DFT results

compound	space group	lab value	method	result
Ca2GaTaO6	P21/m, monoclinic	-	DFT (r2SCAN)	mass density 6.14 g/cm³; energy above the lowest-energy combination of other phases 26 meV/atom; E_coh per atom 6.22 eV atom⁻¹
CaIrCu	Imma, orthorhombic	-	DFT (r2SCAN)	mass density 9.61 g/cm³; energy above the lowest-energy combination of other phases -11 meV/atom; E_coh per atom 4.73 eV atom⁻¹; total density of states (TDOS) at EF 0.57 per eV per atom
Na3YBr6	P21/c, monoclinic	-	r2SCAN+rVV10	mass density 3.69 g/cm³; energy above the lowest-energy combination of other phases 7 meV/atom; E_coh per atom 3.59 eV atom⁻¹
Al2GeSe	I-42d, tetragonal	-	r2SCAN+rVV10	mass density 3.63 g/cm³; energy above the lowest-energy combination of other phases 19 meV/atom; E_coh per atom 3.98 eV atom⁻¹
CaLu2O4	Pnma, orthorhombic	density = 8.09 g/cm³ (CaFe2O4 type, single crystal, X-ray diffraction)	r2SCAN+rVV10	mass density 8.31 g/cm³; energy above the lowest-energy combination of other phases 23 meV/atom; E_coh per atom 6.97 eV atom⁻¹
Li3CrV2O6	C2/m, monoclinic	-	r2SCAN+U+rVV10	mass density 4.26 g/cm³; energy above the lowest-energy combination of other phases 7 meV/atom
Sc8FeCu2	C2/m, monoclinic	-	r2SCAN+rVV10	mass density 4.15 g/cm³; energy above the lowest-energy combination of other phases 26 meV/atom; E_coh per atom 4.37 eV atom⁻¹; total density of states (TDOS) at EF 0.38 per eV per atom
Li7Mg6	R-3m, rhombohedral	-	DFT (r2SCAN)	mass density 1.23 g/cm³; energy above the lowest-energy combination of other phases 34 meV/atom; E_coh per atom 1.65 eV atom⁻¹; total density of states (TDOS) at EF 0.39 per eV per atom
HfTa2N4	Cmcm, orthorhombic	-	DFT (r2SCAN)	mass density 12.76 g/cm³; energy above the lowest-energy combination of other phases 59 meV/atom; E_coh per atom 7.36 eV atom⁻¹; total density of states (TDOS) at EF 0.36 per eV per atom
Ni2As	P-62m, hexagonal	-	DFT (r2SCAN)	mass density 8.70 g/cm³; energy above the lowest-energy combination of other phases 38 meV/atom; E_coh per atom 4.27 eV atom⁻¹; total density of states (TDOS) at EF 0.68 per eV per atom
Ge7SiF32	I-43m	-	optB86b-vdW	mass density 2.95 g/cm³; energy above the lowest-energy combination of other phases 0 meV/atom
Y4Cu2AuSb8	P-4m2, tetragonal	-	r2SCAN+rVV10	mass density 7.56 g/cm³; energy above the lowest-energy combination of other phases 23 meV/atom; E_coh per atom 4.21 eV atom⁻¹; total density of states (TDOS) at EF 0.29 per eV per atom
Zn2Sn2SbAs3	C2	-	r2SCAN+rVV10	mass density 5.61 g/cm³; energy above the lowest-energy combination of other phases 14 meV/atom; E_coh per atom 2.96 eV atom⁻¹
BaAg2HgF6	Cmmm, orthorhombic	-	DFT (r2SCAN)	mass density 5.91 g/cm³; energy above the lowest-energy combination of other phases 110 meV/atom; E_coh per atom 3.43 eV atom⁻¹
HfSi	Fm-3m, cubic	HfSi (Pnma): density = 10.28 g/cm³ (X-ray)	DFT (r2SCAN)	mass density 8.99 g/cm³; E_coh per atom 6.12 eV atom⁻¹; total density of states (TDOS) at EF 0.224 per eV per atom
Ir2BeGa	Fm-3m, cubic	-	DFT (r2SCAN)	mass density 15.48 g/cm³; energy above the lowest-energy combination of other phases 11 meV/atom; E_coh per atom 5.75 eV atom⁻¹; total density of states (TDOS) at EF 0.19 per eV per atom
EuRhIn	Pnma, orthorhombic	-	DFT (r2SCAN)	mass density 9.08 g/cm³; energy above the lowest-energy combination of other phases -28 meV/atom; E_coh per atom 3.99 eV atom⁻¹; total density of states (TDOS) at EF 0.80 per eV per atom
LiI·H2O	Pmma, orthorhombic	LiI(H2O) (phase not stated): density = 3.13 g/cm³	r2SCAN+rVV10	mass density 3.32 g/cm³; energy above the lowest-energy combination of other phases -5 meV/atom; E_coh per atom 3.34 eV atom⁻¹
Y9In3O2	P-3m1, trigonal	-	DFT (r2SCAN)	mass density 5.81 g/cm³; energy above the lowest-energy combination of other phases 36 meV/atom; E_coh per atom 4.77 eV atom⁻¹; total density of states (TDOS) at EF 0.53 per eV per atom
MgCdGe2P4	I-4	-	DFT (r2SCAN)	mass density 3.79 g/cm³; energy above the lowest-energy combination of other phases 0 meV/atom; E_coh per atom 3.30 eV atom⁻¹
Sm2PdO4	I4/mmm, tetragonal	-	DFT (r2SCAN)	mass density 8.19 g/cm³; energy above the lowest-energy combination of other phases 70 meV/atom
Ti2VO5	Cc, monoclinic	-	r2SCAN+U	mass density 4.41 g/cm³; energy above the lowest-energy combination of other phases 29 meV/atom
BaMg2O3	P-3m1, trigonal	-	DFT (r2SCAN)	mass density 5.09 g/cm³; energy above the lowest-energy combination of other phases 331 meV/atom; E_coh per atom 4.90 eV atom⁻¹
Ag3SeF2	Immm, orthorhombic	-	r2SCAN+rVV10	mass density 7.44 g/cm³; energy above the lowest-energy combination of other phases -6 meV/atom; E_coh per atom 3.18 eV atom⁻¹; total density of states (TDOS) at EF 0.24 per eV per atom